{"compound": "Ni2Pt2RhW", "space_group": "Pmc2_1, orthorhombic", "method": "r2SCAN", "EFG Vzz (W) [×10²¹ V/m²]": 9.61, "EFG asymmetry (W)": 0.39, "EFG Vzz (Rh) [×10²¹ V/m²]": -4.06, "EFG asymmetry (Rh)": 0.48}
{"compound": "In2PdSn2", "space_group": "I4_1/amd, tetragonal", "method": "r2SCAN", "EFG Vzz (Pd) [×10²¹ V/m²]": -0.39, "EFG asymmetry (Pd)": 0.00, "magnitude of CQ(Pd) [MHz]": 6.22, "frequency of the uppermost Pd NQR line [MHz]": 1.87, "EFG Vzz (In) [×10²¹ V/m²]": -14.1, "EFG asymmetry (In)": 0.36}
{"compound": "Cs6MoP4", "space_group": "P6_3mc, hexagonal", "method": "r2SCAN+rVV10", "EFG Vzz (Mo) [×10²¹ V/m²]": 1.20, "EFG asymmetry (Mo)": 0.00, "magnitude of CQ(Mo) [MHz]": 0.638, "frequency of the uppermost Mo NQR line [MHz]": 0.192}
{"compound": "Al4CuPd5", "space_group": "P4/mmm, tetragonal", "method": "r2SCAN", "EFG Vzz (Cu) [×10²¹ V/m²]": 0.53, "EFG asymmetry (Cu)": 0.00, "magnitude of CQ(Cu) [MHz]": 2.84, "frequency of the uppermost Cu NQR line [MHz]": 1.42}
{"compound": "AgMg4Pd3", "space_group": "R-3m, rhombohedral", "method": "r2SCAN", "EFG Vzz (Ag) [×10²¹ V/m²]": 0.51, "EFG asymmetry (Ag)": 0.00}
{"compound": "CaMg4Sc", "space_group": "C2/m, monoclinic", "method": "r2SCAN", "EFG Vzz (Ca) [×10²¹ V/m²]": 2.06, "EFG asymmetry (Ca)": 0.32, "magnitude of CQ(Ca) [MHz]": 2.03, "frequency of the uppermost Ca NQR line [MHz]": 0.430, "EFG Vzz (Sc) [×10²¹ V/m²]": 1.48, "EFG asymmetry (Sc)": 0.47}
{"compound": "La2S4Zn", "space_group": "Pnma, orthorhombic", "method": "r2SCAN+rVV10", "EFG Vzz (Zn) [×10²¹ V/m²]": -1.65, "EFG asymmetry (Zn)": 0.87, "magnitude of CQ(Zn) [MHz]": 4.86, "frequency of the uppermost Zn NQR line [MHz]": 1.31}
{"compound": "AlNaRb2Sb2", "space_group": "Ibam, orthorhombic", "method": "r2SCAN+rVV10", "EFG Vzz (Sb) [×10²¹ V/m²]": -15.2, "EFG asymmetry (Sb)": 0.20, "magnitude of CQ(Sb) [MHz]": 199, "frequency of the uppermost Sb NQR line [MHz]": 59.4}
{"compound": "Mo4V4W", "space_group": "I4/mmm, tetragonal", "method": "r2SCAN", "EFG Vzz (V) [×10²¹ V/m²]": 0.61, "EFG asymmetry (V)": 0.73, "magnitude of CQ(V) [MHz]": 0.767, "frequency of the uppermost V NQR line [MHz]": 0.155, "EFG Vzz (W) [×10²¹ V/m²]": -2.53, "EFG asymmetry (W)": 0.00}
{"compound": "IrNiSi", "space_group": "Pnma, orthorhombic", "method": "r2SCAN", "EFG Vzz (Ni) [×10²¹ V/m²]": 2.06, "EFG asymmetry (Ni)": 0.92, "magnitude of CQ(Ni) [MHz]": 8.07, "frequency of the uppermost Ni NQR line [MHz]": 4.57, "EFG Vzz (Si) [×10²¹ V/m²]": 3.53, "EFG asymmetry (Si)": 0.15}
{"compound": "Sb2SnTi4", "space_group": "I-42d, tetragonal", "method": "r2SCAN", "EFG Vzz (Ti) [×10²¹ V/m²]": 1.69, "EFG asymmetry (Ti)": 0.49, "magnitude of CQ(Ti) [MHz]": 10.1, "frequency of the uppermost Ti NQR line [MHz]": 2.11, "EFG Vzz (Sn) [×10²¹ V/m²]": 0.29, "EFG asymmetry (Sn)": 0.00}
{"compound": "Ba2CoCl6", "space_group": "P21/c", "method": "r2SCAN+U+rVV10", "EFG Vzz (Co) [×10²¹ V/m²]": 8.35, "EFG asymmetry (Co)": 0.08, "magnitude of CQ(Co) [MHz]": 84.8, "frequency of the uppermost Co NQR line [MHz]": 18.2}